Ga3Al5As8 (Cm), +0.75% uniaxial strain along [001] by GFN1-xTB (tight binding) → atomic volume 22.6 Å³/atom